According to PET-OMat-S (machine-learned potential), Mo1 O7 Sr3 Ti1 (#107) has a lowest q = 0 optical phonon frequency ν_opt (minus sign if imaginary) of -42.62 cm-1.
At the Tersoff (force field) level, Ga1 N1 (+1.5% biaxial strain parallel to (0001), zero out-of-plane strain) shows a lowest q = 0 optical phonon frequency ν_opt (minus sign if imaginary) of 153.2 cm-1.
At the rev-vdW-DF2 level, Hf1 S1 Se1 (#156) ((0001) in-plane biaxial strain of +3%) shows a lowest q = 0 optical phonon frequency ν_opt (minus sign if imaginary) of 103.8 cm-1.
At the MACE-MPA-0 (machine-learned potential) level, Ge1 O3 Sn1 (#38) shows a lowest q = 0 optical phonon frequency ν_opt (minus sign if imaginary) of -238.8 cm-1.
At the PBEsol+D3 level, ordered GaTe0.5Se0.5 (#160) shows a lowest q = 0 optical phonon frequency ν_opt (minus sign if imaginary) of 50.29 cm-1.
At the MACE-MPA-0 (machine-learned potential) level, Ge2 Ta1 W1 (#123) shows a lowest q = 0 optical phonon frequency ν_opt (minus sign if imaginary) of -134.9 cm-1.
According to PBEsol, Pd3 Ti1 (#221) (constrained to the TiRh3 lattice) has a lowest q = 0 optical phonon frequency ν_opt (minus sign if imaginary) of 161.2 cm-1.
According to PBE, fluorite-type Al2Cu ((001) in-plane biaxial strain of +1.5%) has a lowest q = 0 optical phonon frequency ν_opt (minus sign if imaginary) of 243.5 cm-1.